Task: estimate the LDA result for Sc4AlInSe2 [P2/m] (remark: doubtful: it includes the strain energy of another functional's geometry).
Answer: mixing energy relative to Sc2InSe and Sc2AlSe in the R-3m structure 7.341 meV/atom